Simulation summary

[HSE06] Pt5PbSi (No. 123), neutral vacant platinum site (11-fold site), 28-atom cell, μi = μi(pure element) (remark: doubtful: it includes the strain energy of another functional's geometry): formation energy = 1.5 eV
[optB88-vdW] TiVCSi (Pmm2), neutral V-on-Ti antisite (12-fold site), 32-atom cell: density of states within about 0.4 eV of the Fermi level = 0.646 states/eV per atom